Calculated properties

heavily doped InGaZnO$_{4}$ (R3m) in which 1.4×10²¹ fluorine atoms per cm³ replace 2.78% of the oxygen atoms (crystal with Ga and Zn in separate layers, periodic array of neutral dopants, site beside 1 Ga and 3 Zn, at the undoped r2SCAN lattice, site symmetry m) was studied in DFT (r2SCAN) (remark: not checked against measurements; the cell's shape limits the site symmetry; another form is close in energy, and other methods may prefer it), where its mean F nearest-neighbour bond length equals 2.176 angstrom, its distance from F to its closest neighboring atom equals 2.104 angstrom, its maximum F–ligand bond length equals 2.389 angstrom, its F off-centering distance equals 0.21 angstrom and its average nearest-neighbor distance of the replaced atom in the undoped crystal equals 1.988 angstrom.